According to PBEsol+DMFT, Ta2NbW2Mo4 in C2/m, No. 12 has a largest screened d-shell local moment in the paramagnetic phase of 0.070 μ_B, a largest equal-time local magnetic moment of any d shell of 1.742 μ_B and a m*/m_band of 1.050.

According to PBE0+SOC, C8H7NO2 in P2_1, No. 4 has a calculated direct gap Eg,dir of 4.162 eV.

At the DFT-PBEsol level, Hf2Mn6B in Fm-3m, No. 225 shows a cell volume per atom of 13 Å3/atom.

According to DFT-PBEsol, BaLaFeSbO6 in Cm, No. 8 has a total magnetic moment per atom of 0.4 μ_B/atom.

According to PET-OMAD-S (machine-learned potential), InGa4P2N2Sb in Cm, No. 8 (at p = 5 GPa) has a cell volume per atom of 17 Å3/atom.

According to AK13, ScGaInYN4 in Pm has a harmonic mean of the directional hole effective masses of 0.923 m_e.

According to MACE-MPA-0 (machine-learned potential), SrS3 in P-42_1m, No. 113 has a ΔHf of -1.0 eV atom⁻¹.

According to PET-OMat-S (machine-learned potential), Co2B3 in P63/mmc has a lowest Γ-point phonon frequency excluding acoustic modes (imaginary reported as negative) of 153.8 1/cm.